Within DFT (r2SCAN), Cl$_{S}$ in Ag$_3$SbS$_2$Se$_2$ [C2, No. 5] (1 in 8) is found to have a calculated widest gap near the Fermi level of 0.832 eV and a calculated gap between filled and empty levels of 0.000 eV.

Within hybrid DFT (HSE06), FrCdP (1 0 0) [P4/nmm, No. 129] (15.7 Å film) is found to have an ionization energy of 3.19 eV.

Within SevenNet-l3i5 (machine-learned potential), EuAuAs (11$\bar{2}$0) [P6$_3$/mmc, No. 194] (8.8 Å film) is found to have a surface energy of 0.59 J/m².

Within rVV10, a 2D form of Hf$_2$Ti$_2$Se$_7$Te [Pm, No. 6] (1 layer) is found to have a work function of 5.29 eV.

Within hybrid DFT (HSE06), the (100) surface of KNOF2 [Pnma] (10.3 Å film) is found to have an ionization energy of 7.90 eV.

Neutral P$_{i}$ in Ga$_6$PSb$_5$ [Pmm2, No. 25] (24-atom cell) was studied in DFT (r2SCAN), where its largest shift of a host atom equals 1.103 Å.

Within r2SCAN+rVV10, Pd substituting for Ir (site 2 of 2) in VCrIr6 [P-6m2] (1 in 18) is found to have a density of states within about 0.4 eV of the Fermi level of 0.652 states/eV per atom.

Within TM, a neutral Pd-on-Au antisite (next to 4 Au and 8 Pd) in Pd3Au4 [Immm] (35-atom cell, Au-rich) (remark: doubtful: it includes the strain energy of another functional's geometry) is found to have a formation energy of 0.48 eV.

Within DFT (PBEsol), SrMgGe$_3$ (1 1 0) [Cmcm, No. 63] (8.5 Å film) is found to have a density of states within about 0.2 eV of the Fermi level of 0.387 states/eV per atom.

MgAl$_2$SnAs$_4$ [I$\bar{4}$2m, No. 121] was studied in SevenNet-l3i5+D3(BJ) (machine-learned potential), where its shear modulus (Hill average) equals 19.09 GPa, its Young's modulus (Hill average) equals 51.97 GPa, its elastic constant C11 equals 78.83 GPa, its elastic constant C12 equals 52.98 GPa, its elastic constant C13 equals 53.78 GPa and its elastic constant C33 equals 82.77 GPa.

Sc$_2$BiO (1 0 0) [P4/nmm, No. 129] (10.5 Å film) was studied in DFT (r2SCAN), where its surface energy equals 1.00 J/m².

Within r2SCANh, Cu$_3$AgMo$_2$Te$_8$ [F222, No. 22] is found to have a calculated band gap of 0.65 eV.

Within r2SCAN+D3(BJ)-ATM+SOC, In_Au in hafnium gold nitride (Hf2AuN) [P6_3/mmc] (sublattice concentration 1/8) is found to have a density of states within about 0.4 eV of the Fermi level of 0.354 states/eV per atom.

ordered FeSi$_{0.25}$Ge$_{0.75}$ [Im$\bar{3}$m, No. 229] was studied in hybrid DFT (HSE06), where its density of states within about 0.4 eV of the Fermi level equals 0.115 states/eV per atom.

MgInBi (1 1 0) [F$\bar{4}$3m, No. 216] (9.9 Å film) was studied in DFT (r2SCAN), where its surface energy equals 0.48 J/m².

Bi$_{Mn}$ in kutnahorite (CaMnC$_2$O$_6$) (1 in 4) was studied in hybrid DFT (HSE06), where its calculated widest gap near the Fermi level equals 2.775 eV, its calculated gap between filled and empty levels equals 0.748 eV, its net spin moment of the cell equals 16 μB and its largest spin moment on one atom equals 4.625 μB.

Within r2SCAN+rVV10, neutral V$_{Pd}$ in PdCuAl$_2$ [P4/mmm, No. 123] (32-atom cell, from the pure elements) is found to have a formation energy of 1.87 eV.

ordered ScTe$_{0.375}$Se$_{0.625}$ [Imm2, No. 44] was studied in DFT (PBEsol), where its density of states within about 0.4 eV of the Fermi level equals 0.583 states/eV per atom and its energy of mixing from ScTe and ScSe in the P63/mmc structure equals 43.73 meV/atom.

Within DFT (LDA), SnGe$_6$ [R$\bar{3}$m, No. 166] is found to have a density of states within about 0.4 eV of the Fermi level of 0.052 states/eV per atom.

Within SG4, La$_5$Pt$_2$ (0 0 1) [C2/c, No. 15] (7.2 Å film) is found to have a work function of 2.81 eV.

Within DFT (r2SCAN), Sc$_3$RhCu$_2$ [P$\bar{3}$m1, No. 164] is found to have a density of states within about 0.4 eV of the Fermi level of 0.637 states/eV per atom.

Zn$_3$S$_2$Te [Imm2, No. 44] was studied in DFT (PBEsol), where its calculated smallest direct gap equals 1.144 eV.

Co$_4$ZrNbGe$_4$ [Cmmm, No. 65] was studied in PET-OMat-S (machine-learned potential), where its volume equals 14.4 Å³ per atom.

Within optB88-vdW, Ge substituting for Al (site 2 of 2) in In4Al2NP5 [Pm] (1 in 4) (remark: doubtful: it includes the strain energy of another functional's geometry) is found to have a substitution energy of 1.76 eV.